First-principles data

| Crystal | Case | Theory | Remark | Result |
|---|---|---|---|---|
| SiO2(101) (α-cristobalite, 4.9 single silanols/nm²) | band of the Si-O stretch of OH bonded to La and Si (mixed with the Si-O stretch of OH bonded to Si; one mode per cell) at the reacting site before the step La-O-H* + HfCl4 → La-O-HfCl3* + HCl (earlier: LaCp3 binds at O-H and loses Cp as CpH, then H2O replaces the grafted group's Cp with OH, releasing CpH (twice)), simulation cell of 1.6 nm² | DFT (PBEsol) | other bonds also changed, which the equation doesn't show | average length of the stretching bonds 1.653 angstrom |
| OH–Si(111) with one OH on every atop site | band of the symmetric C-H stretch of CH3 bonded to Si (3 modes per cell) at the reacting site after the step O-H* + SiMe3(NMe2) → O-SiMe3* + HNMe2, simulation cell of 1.2 nm² | r2SCAN+rVV10 | an idealized termination; the product may have lower forms | average length of the stretching bonds 1.094 angstrom; bond-parallel Cartesian force constant k_∥ between the two bonded atoms 30.0 eV/Å² |
| β-Si3N4(0001) surface terminated with 6.0 NH2 and 6.0 NH per nm² | band of the Si-N stretch of NH2 bonded to Hf and Si (4 modes per cell) at the reacting site after the step N-HfCl3* + NH3 → N-HfCl2(NH2)* + HCl (earlier: HfCl4 binds at N-H and loses Cl as HCl), simulation cell of 1.5 nm² | DFT (PBEsol) | the product may have lower forms | average length of the stretching bonds 1.764 angstrom |
| hydroxylated alpha-Al2O3 (0001) carrying 15.3 × 10¹⁴ bridging OH/cm² | band of the Al-O stretch of OH bonded to two Al and Hf (mixed with the Hf-O stretch of OH bonded to Hf; one mode per cell) at the reacting site after the step O-HfCl3* + H2O → O-HfCl2(OH)* + HCl (earlier: HfCl4 binds at O-H and loses Cl as HCl), simulation cell of 1.4 nm² | rev-vdW-DF2 | the product may have lower forms | average length of the stretching bonds 1.866 angstrom |